Calculations on the band of the Si-O stretch of OH bonded to Si (mixed with the bend of OH bonded to Si; one mode per cell) at the reacting site after the step Hf-O-H* + SiH3(NiPr2) → Hf-O-SiH3* + HNiPr2 (earlier: HfCl4 binds at O-H and loses Cl as HCl, then H2O replaces the grafted group's Cl with OH, releasing HCl (three times)) on (101) surface of α-cristobalite SiO2 with 4.9 Q³ silanols/nm² (1.6 nm² surface cell) with DFT (PBEsol) (remark: the product may have lower forms) yield an average bond length for the stretching mode of 1.621 Å.
Calculations on the band of the Ge-Si stretch of SiH bonded to two Cl and Ge (mixed with the skeletal bend at SiH bonded to two Cl and Ge; one mode per cell) at the reacting site after the step SiH2Cl2(g) → SiHCl2* + H* (at the two atoms of one dimer (bare Ge and bare Ge)) on clean Si(001)-2×1 (2.4 nm² cell) with rev-vdW-DF2 (remark: the product may have lower forms) yield an average bond length for the stretching mode of 2.372 Å.